First-principles data

RPBE//rev-vdW-DF2 run on reaction MoCp2Cl2* → MoCpCl2* + (Cp)* on Mo(110) precovered with 6.8 Cl per nm², 1.75 nm² of surface per periodic cell (remark: the path may rise further; any barrier to entering the layer is left out; only an estimate, as no saddle converged) finished: transition-state energy relative to the gas-phase reactant = 2.44 eV